First-principles data

cubic Mg₃CTe (Pm3̄m) (under biaxial strain of +1.6% in the (001) plane, other dimensions fixed) was studied in PBEsol+D3(BJ), where its energy difference ΔE with respect to the unstrained lattice equals 5.136 meV/atom and its average in-plane stress (σxx + σyy)/2 (tensile > 0) equals 2.823 GPa. La5Sn3 (P63/mcm) was studied in GGA-PBE, where its calculated band gap equals 0.00 eV.